Simulation summary

According to PET-OMat-S (machine-learned potential), Fe4Pt3Ni2 in C2/m has a formation energy of -0.17 eV per atom.
At the HSE level, Ni2TaV5 in No. 115 (remark: doubtful: it includes the strain energy of another functional's geometry) shows a formation energy of -0.09 eV per atom.
According to r²SCAN, MgNa6Sn2 in No. 12 has a formation energy of -0.20 eV per atom.
According to optB88-vdW, Hf3MoRu2 in No. 123 (remark: doubtful: it includes the strain energy of another functional's geometry) has a formation energy of -0.61 eV per atom.
According to TPSS, RbAgH2Br4 in I222 (remark: doubtful: it includes the strain energy of another functional's geometry) has a formation energy of -0.66 eV per atom.
According to GGA-PBEsol, Sc7Co2Se2 in Imm2 has a formation energy of -0.81 eV per atom.
According to MACE-MPA-0 (machine-learned potential), Fe2NbV5 in No. 139 has a formation energy of -0.04 eV per atom.
At the HSE level, AsCaHZn in No. 166 shows a formation energy of -0.76 eV per atom.